DFT (r2SCAN) run on amorphous indium-gallium oxide (2:1 In:Ga), In atom (bonded to 6 O; to 5 O without the defect; 3.66 Å from the defect) at an O vacancy (charge +2; the missing O was bonded to 3 In and 1 Ga; nearest metals In at 2.3 Å, Ga at 2.4 Å, In at 2.5 Å, In at 3.2 Å and Ga at 3.5 Å) (remark: not checked against measurements; a learned potential made the glass; without the cell's charged background, about 0.2 eV higher per unit of positive charge; with the core hole its sign may differ) finished: initial-state indium 1s core-electron binding energy minus its mean value in the film without defects = 0.15 eV, defect-induced initial-state shift in the In 1s binding energy of the same atom = 0.19 eV
DFT (r2SCAN) run on amorphous In-Ga-Zn oxide (In:Ga:Zn = 3:1:1), In atom (bonded to 4 O; to 5 O without the defect; 2.43 Å from the defect) at an O vacancy (charge 0; the missing O was bonded to 4 In; nearest metals In at 1.8 Å, In at 2.1 Å, In at 2.4 Å, In at 2.6 Å and In at 3.8 Å) (remark: not checked against measurements; a learned potential made the glass; with the core hole its sign may differ) finished: initial-state indium 1s core-electron binding energy minus its mean value in the film without defects = 0.71 eV, defect-induced initial-state shift in the In 1s binding energy of the same atom = 0.39 eV
DFT (r2SCAN) run on amorphous indium-zinc oxide (2:1 In:Zn), In atom (with a share of the trapped electrons; neighbours O at 2.16, 2.17 and 2.19 Å; H at 1.91 Å; nearest metal In at 2.91 Å; 1.56 Å from the defect) at an O vacancy with one H 2.5 Å away (charge -1; as H on metal; the missing O was bonded to 4 In; the metals nearest to the vacant site are In at 1.6 Å, In at 1.9 Å, In at 2.4 Å, In at 2.6 Å and Zn at 3.6 Å) (remark: not checked against measurements; a learned potential made the glass; it may ionize in a larger cell; metals trap two of the electrons, and in HSE06 such forms are almost never as stable as charge +1; without the cell's charged background, about 0.2 eV higher per unit of positive charge; with the core hole its sign may differ) finished: initial-state indium 1s core-electron binding energy minus its mean value in the film without defects = 0.28 eV, defect-induced initial-state shift in the In 1s binding energy of the same atom = 0.52 eV
DFT (r2SCAN) run on amorphous In-Ga-Zn oxide (In:Ga:Zn = 2:3:1), In atom (bonded to 6 O; 3.62 Å from the defect) at interstitial H (charge -1; as a hydroxyl; nearest metals Zn at 2.4 Å, In at 2.5 Å, In at 2.5 Å, Ga at 2.7 Å and Ga at 2.7 Å) (remark: not checked against measurements; a learned potential made the glass; metals trap two of the electrons, and in HSE06 such forms are almost never as stable as charge +1; without the cell's charged background, about 0.2 eV higher per unit of positive charge; with the core hole its sign may differ) finished: initial-state indium 1s core-electron binding energy minus its mean value in the film without defects = -0.88 eV, defect-induced initial-state shift in the In 1s binding energy of the same atom = -0.02 eV
DFT (r2SCAN) run on amorphous indium-gallium oxide (3:1 In:Ga), In atom (bonded to 5 O; to 6 O without the defect; 2.62 Å from the defect) at interstitial H (charge +1; as a hydroxyl; nearest metals In at 2.6 Å, In at 2.6 Å, In at 2.6 Å, In at 2.8 Å and In at 3.2 Å) (remark: not checked against measurements; a learned potential made the glass; includes a lasting rearrangement of the glass; without the cell's charged background, about 0.2 eV higher per unit of positive charge; with the core hole its sign may differ) finished: initial-state indium 1s core-electron binding energy minus its mean value in the film without defects = 0.21 eV, defect-induced initial-state shift in the In 1s binding energy of the same atom = 0.29 eV
DFT (r2SCAN) run on amorphous In-Zn oxide (In:Zn = 5:1), In atom (bonded to 5 O and 1 H; to 6 O without the defect; 2.09 Å from the defect) at an O vacancy holding two H (charge +2; as one H on metal and a hydroxyl; the missing O was bonded to 3 In; nearest metals In at 1.9 Å, In at 2.2 Å, In at 2.7 Å, In at 3.1 Å and In at 3.3 Å) (remark: not checked against measurements; a learned potential made the glass; without the cell's charged background, about 0.2 eV higher per unit of positive charge; with the core hole its sign may differ) finished: initial-state indium 1s core-electron binding energy minus its mean value in the film without defects = 0.65 eV, defect-induced initial-state shift in the In 1s binding energy of the same atom = 0.22 eV
DFT (r2SCAN) run on amorphous InGaZnO_x (In/Ga/Zn molar ratio 3/2/1), In atom (bonded to 6 O; 3.45 Å from the defect) at an O vacancy holding one H (charge -1; as H on metal; the missing O was bonded to 2 In and 2 Ga; nearest metals Ga at 1.7 Å, Ga at 1.9 Å, In at 2.9 Å, In at 3.4 Å and In at 3.4 Å) (remark: not checked against measurements; a learned potential made the glass; it may ionize in a larger cell; metals trap two of the electrons, and in HSE06 such forms are almost never as stable as charge +1; includes a lasting rearrangement of the glass; without the cell's charged background, about 0.2 eV higher per unit of positive charge; with the core hole its sign may differ) finished: initial-state indium 1s core-electron binding energy minus its mean value in the film without defects = -0.28 eV, defect-induced initial-state shift in the In 1s binding energy of the same atom = 0.09 eV